Computed values

formula & case & theory & remark & ¹¹⁵In isotropic hyperfine coupling constant [MHz] & smallest-magnitude principal value of the ¹¹⁵In hyperfine tensor [MHz] & intermediate-magnitude principal value of the ¹¹⁵In hyperfine tensor [MHz] & principal value of A(¹¹⁵In) with the largest magnitude [MHz] \\
\hline
InGaZnO₄ in a low-density amorphous state at 5.24 g/cm³ & In atom (neighbours O at 2.01, 2.06, 2.13 and 2.13 Å; nearest metal In at 3.17 Å; 2.3 Å from the defect) at an O vacancy (charge +1; the missing O was bonded to 2 In and 1 Zn; nearest metals Zn at 1.9 Å, In at 2.3 Å, In at 2.5 Å, Ga at 3.1 Å and Ga at 3.8 Å) & HSE06 on r2SCAN geometries & not checked against measurements; a learned potential made the glass; this method's Ga and In couplings were 30 to 70% too small in two measured radicals; the isotropic part lacks core polarization; this form is never the stable one in HSE06 & 418 & 407 & 408 & 439 \\